Calculated properties

optB88-vdW predicts that YScRuAg(110) surface (P4mm) (7.0 Å film) has a density of states within about 0.2 eV of the Fermi level of 0.727 states/eV per atom.

vdW-DF-C09 gives the (001) surface of Ti3MoRh (Cmcm) (6.6 Å film) (remark: doubtful: it includes the strain energy of another functional's geometry) a surface energy of 2.67 J/m2.

PBEsol gives a (010) thin film of Cu$_2$SnS$_3$ (about 11 Å thick (on the ordered crystal's own axes)) a work function of 4.76 eV.

r²SCAN gives Hf$_3$RhCo$_2$(101) surface (P4/mmm) (11.9 Å film) a work function of 3.84 eV.

PET-MAD-S 1.6 (machine-learned potential) predicts that Cu2InAlS4 (I-42m) has a formation energy of -0.83 eV/atom.

LDA gives the Si$_\text{Al}$ defect (site 4 of 4) in ordered Ga$_{0.5}$Al$_{0.5}$P$_{0.875}$As$_{0.125}$ (R3m) (1 in 12) (remark: doubtful) a net spin moment of the cell of 0.000 μB and a largest spin moment on one atom of 0.000 μB.

PBEsol predicts that a (110) film of IrCoCuAl (about 8 Å thick, with Ni for the outermost Al) has a mean distance to the nearest neighbour of 2.446 Å, a height between the outermost atoms of 6.891 Å and a distance from a replaced site to the nearest atom of the rest of the film of 2.324 Å.

HSE06 predicts that Zr$_2$Nb$_3$Fe (R$\bar{3}$m) has a density of states within about 0.4 eV of the Fermi level of 0.663 states/eV per atom.

PBEsol gives the S$_\text{N}$ defect in Hf$_3$GaN$_2$ (P6$_3$/mmc) (1 in 16) a density of states within about 0.4 eV of the Fermi level of 0.346 states/eV per atom.

HSEsol gives RbMgSbBr$_6$(11$\bar{2}$0) surface (P312) (14.1 Å film) an electron affinity of 3.58 eV.

PBEsol gives the Hf$_\text{Ca}$ defect in Ca$_2$GdO$_3$ (C2/m) (1 in 8) a lattice constant a of 5.809 Å, a lattice constant b of 3.350 Å, a lattice constant c of 8.267 Å, a mean distance from the doped site to its 6 nearest neighbours of 2.213 Å and a change in volume per atom of -2.164 %.

SCAN predicts that the (11-20) surface of YH2Cl (P6/mmm) (15.2 Å film) has an ionization potential of 4.80 eV.

r²SCAN gives the B$_\text{P}$ defect (site 1 of 2) in La$_4$P$_3$F (Cmmm) (1 in 12) a density of states within about 0.4 eV of the Fermi level of 0.383 states/eV per atom.

r²SCAN gives MoCr$_3$Rh$_4$(100) surface (I4/mmm) (5.6 Å film) (remark: not the ground state; doubtful) a magnetic moment of 1.14 μB/atom.

r2SCAN+D3(BJ) predicts that C2NH8Br (P21/m) has a calculated widest gap near the Fermi level of 5.528 eV and a calculated gap between filled and empty levels of 5.528 eV.

SevenNet-l3i5 (machine-learned potential) predicts that LaNi$_2$Ga (R$\bar{3}$m) has an elastic constant C44 of 21.81 GPa, a Poisson's ratio (Hill average) of 0.353, a longitudinal speed of sound in a polycrystal of 4.243 km/s, a transverse speed of sound in a polycrystal of 2.021 km/s and an elastic Debye temperature of 256.5 K.

SG4 gives the Ni$_\text{Ru}$ defect in WMoRu$_3$Co$_3$ (P$\bar{6}$m2) (1 in 9) a density of states within about 0.4 eV of the Fermi level of 0.906 states/eV per atom.

SevenNet-l3i5 (machine-learned potential) gives PbSnO$_3$(110) surface (C2/m) (12.7 Å film) a surface energy of 0.49 J/m2.

mBEEF gives In$_6$Al$_7$(10$\bar{1}$1) surface (R$\bar{3}$m) (4.8 Å film) a density of states within about 0.2 eV of the Fermi level of 0.552 states/eV per atom.

LDA predicts that a (001) film of ZrIn2 (about 14 Å thick) has a work function of 4.10 eV.

r²SCAN gives Nb$_6$Mo$_2$CoNi$_3$Cu$_4$ (Fmm2) a density of 8.905 g/cm³, a mean distance to the nearest neighbour of 2.579 Å, a lattice constant a of 9.028 Å, a lattice constant b of 9.064 Å, a lattice constant c of 11.29 Å and a mean distance from Co to its 14 nearest neighbours of 2.808 Å.

MS-B86bl predicts that ordered Hf$_{0.5}$Zr$_{0.5}$Sn$_3$S$_8$ (Cm) (remark: doubtful: it includes the strain energy of another functional's geometry) has a formation energy of -0.62 eV/atom.

r2SCAN+SOC gives the Ga$_\text{Al}$ defect (3-fold site) in LaRhAl$_5$ (P4/mmm) (1 in 20) a density of states within about 0.4 eV of the Fermi level of 0.272 states/eV per atom.

LDA predicts that a (100) film of Y2AuSi2 (about 10 Å thick (on the ordered crystal's own axes), with La for the outermost Y) has a density of states within about 0.2 eV of the Fermi level of 0.599 states/eV per atom.

r²SCAN gives a neutral Te vacancy (next to 1 Cd and 3 Zn) in Cd4Zn4S5Te3 (P3m1) (48-atom cell, from the pure elements) a formation energy of 3.09 eV.

PBEsol gives the Bi$_\text{S}$ defect (site 1 of 2) in Cu$_2$CdSiS$_3$Te (Cm) (1 in 12) (remark: doubtful) a net spin moment of the cell of 0.148 μB and a largest spin moment on one atom of 0.025 μB.

r²SCAN predicts that the neutral In$_\text{P}$ defect (next to 2 Al and 2 In) in In$_2$Al$_2$N$_3$P (Pm) (32-atom cell, from the pure elements) has a formation energy of 2.66 eV.

HSE06 predicts that the neutral Vac$_\text{Ir}$ defect in IrInO$_4$ (P2/c) (24-atom cell) (remark: doubtful: a missing or small moment may come from starting with too little spin, or none) has a density of states within about 0.4 eV of the Fermi level of 0.405 states/eV per atom.

PBEsol gives the Cu$_\text{Mn}$ defect in Cu2Sb-type MnAlGe (1 in 8) a density of states within about 0.4 eV of the Fermi level of 0.506 states/eV per atom, a spin polarisation near the Fermi level of -26.21 %, a net spin moment of the cell of 12.52 μB and a largest spin moment on one atom of 1.967 μB.

OFR2 gives the neutral Vac$_\text{Se}$ defect (next to 3 Sn) in SnZnSe$_2$ (P6$_3$mc) (32-atom cell) a calculated widest gap near the Fermi level of 0.820 eV and a calculated gap between filled and empty levels of 0.820 eV.

PBEsol gives RhAu4 (I4/m) an elastic constant C33 of 229.6 GPa, an elastic constant C44 of 56.91 GPa, a Poisson's ratio (Hill average) of 0.396, a longitudinal speed of sound in a polycrystal of 3.711 km/s, a transverse speed of sound in a polycrystal of 1.540 km/s and an elastic Debye temperature of 204.6 K.

HSE06 predicts that the Ni$_\text{Ag}$ defect in alpha′-Ag$_3$In (Pm$\bar{3}$m) (4.17% Ni) (remark: doubtful) has a density of states within about 0.4 eV of the Fermi level of 0.286 states/eV per atom.